Computed values

amorphous ternary oxide containing indium and gallium in a mole ratio of 1 to 5, Ga atom (bonded to 5 O at 1.90 to 1.99 Å), sample 6, generated by quenching, no defect introduced
functional: DFT-r2SCAN
remark: such values missed their lab check; a learned potential made the glass; the sign means little, as η is near 1
⁷¹Ga quadrupolar coupling constant C_Q: -10.5 MHz
quadrupolar asymmetry parameter ηQ: 0.91